r2SCAN+rVV10 gives BaLuInTe4 [Pmc21] a theoretical least direct gap of 0.73 eV.
DFT-HSE06 predicts that InBO2 [Cmc21] has a theoretical least direct gap of 2.33 eV.